Si-site Co at the symmetric tilt grain boundary with (112) boundary plane and [1-10] tilt axis in C11b WSi<sub>2</sub> (Γ = 1/0.82 atoms/nm²) was studied in r²SCAN (remark: not checked against measurements), where its Rice-Wang change in the work of separation per solute atom (negative if embrittling) (solute left where the cleavage finds it) equals 0.64 eV, its change in the work of separation per area (solute left where the cleavage finds it) equals 0.13 J/m² and its free-surface segregation energy from a substitutional site in bulk WSi2 (negative if bound) (solute left where the cleavage finds it) equals -0.39 eV.